Task: estimate the r²SCAN+D3(BJ) result for C3H5NTe2 (space group P-1) (at 4 GPa).
Answer: mean electron mass 1.23 electron masses

Q: What does r²SCAN+D3(BJ) give for trigonal Mg2Al2Se5 (space group P-3m1) (sheared by +3% between the [1-100] and [0001] axes)?
A: The mean electron mass is 0.21 electron masses.

Task: estimate the r²SCAN+D3(BJ) result for orthorhombic Ge2H6O2S (space group Cmcm) (under uniaxial strain of -2.25% in the [010] direction, other dimensions fixed).
Answer: mean electron mass 0.76 electron masses

Q: What does rev-vdW-DF2 give for rhombohedral PbBi2S4 (space group R-3m)?
A: The mean electron mass is 0.21 electron masses.

Q: What does PBEsol give for Ba2BiTaO6 (space group Pmm2) (remark: doubtful)?
A: The mean electron mass is 1.13 electron masses.

Q: What does TASK give for Li2BaNb2O7 (space group I4/mmm)?
A: The mean electron mass is 0.47 electron masses.

Task: estimate the HSE06 result for monoclinic CaPdSe2O6 (space group C2/c) (remark: doubtful).
Answer: mean electron mass 2.88 electron masses

Q: What does M06-SX give for trigonal SiSe2 (space group P-3m1)?
A: The mean electron mass is 0.30 electron masses.